Simulation summary

Calculations on a Pd-for-Li substitution (Pd_Li) in L12 Au3Li (with 12.5% palladium) with PBEsol (remark: doubtful) yield a density of states within about 0.4 eV of the Fermi level of 0.278 states/eV per atom.
With PBE, we obtain for an O-for-N substitution (O_N) (next to 6 Nb) in TaNb2N3 (No. 187) (with 16.7% oxygen) (remark: doubtful) a density of states within about 0.4 eV of the Fermi level of 0.245 states/eV per atom.
Calculations on neutral antisite Si on the Co sublattice (Si_Co) in fluorite-type CoSi2 (calculated in a cell of 24 atoms) with r2SCAN yield a density of states within about 0.4 eV of the Fermi level of 0.220 states/eV per atom.
Calculations on a Zr-for-Sn substitution (Zr_Sn) in SnPtSe4 (No. 10) (substitution level 1/4) with rev-vdW-DF2 yield a density of states within about 0.4 eV of the Fermi level of 0.188 states/eV per atom.
With PBEsol, we obtain for a Pt-for-Ni substitution (Pt_Ni) in L10 NiFe (No. 123) (+0.75% equibiaxial strain parallel to (001), Pt doping level 12.5%) a density of states within about 0.4 eV of the Fermi level of 0.793 states/eV per atom, a spin polarisation near the Fermi level of -33.00 %, a net spin moment of the cell of 25.57 μB and a largest spin moment on one atom of 2.597 μB.
Calculations on Na3CoF6 (No. 225) with MS2 (remark: doubtful) yield a density of states within about 0.4 eV of the Fermi level of 0.390 states/eV per atom and a spin polarisation near the Fermi level of -95.44 %.
Calculations on PtSn4 (No. 68) with r2SCAN yield a density of states within about 0.4 eV of the Fermi level of 0.309 states/eV per atom.
Calculations on As substituting for Sn in Si4Ge3Sn (P3m1) (1 in 4) with GFN1-xTB (tight binding) yield a density of states within about 0.4 eV of the Fermi level of 0.178 states/eV per atom.
With PBEsol, we obtain for a neutral Ge vacancy (V_Ge) (next to 6 Pd and 3 Ti) in TiPdGe (No. 157) (calculated in a cell of 27 atoms) a density of states within about 0.4 eV of the Fermi level of 0.670 states/eV per atom.
With r2SCAN, we obtain for a neutral As self-interstitial (As_i) in Ga2NAs (No. 156) (calculated in a cell of 36 atoms) a density of states within about 0.4 eV of the Fermi level of 0.162 states/eV per atom.
With LDA, we obtain for PtTe (No. 166) a density of states within about 0.4 eV of the Fermi level of 0.455 states/eV per atom.
Calculations on YNiAl (No. 189) with LDA yield a density of states within about 0.4 eV of the Fermi level of 0.723 states/eV per atom.
Calculations on a neutral Mg-on-Cu antisite in Mg3Cu3As4 (P-43m) (40-atom cell) with PBE yield a density of states within about 0.4 eV of the Fermi level of 0.429 states/eV per atom.
Calculations on Co3Ag (No. 221) with LDA yield a density of states within about 0.4 eV of the Fermi level of 1.295 states/eV per atom, a spin polarisation near the Fermi level of -74.12 % and a largest spin moment on one atom of 1.665 μB.
Calculations on RuPdSi4 (R-3m) with r2SCAN yield a density of states within about 0.4 eV of the Fermi level of 0.344 states/eV per atom.
With PBEsol, we obtain for ScOs2 (No. 194) a density of states within about 0.4 eV of the Fermi level of 0.895 states/eV per atom.